[r²SCAN] Mn3CoP4 in Pm: volume = 12.1 Å³/atom
[r²SCAN+rVV10] yttrium(III) telluride (Y2Te3) in P2_1/m: density = 5.38 g/cm³, cohesive energy = 4.86 eV/atom